Simulation summary

Crystal & Symmetry & Method & Result \\
\hline
Lu2Sn2O7 & Fd-3m & an optimally tuned hybrid (PBE-based) & tuned share of exact exchange at short range 26.4 %; spread of the Wannier function that it's tuned on 1.03 Å² \\
KGd4O2N3 & #166 & HSE & net moment 2.8 μB/atom \\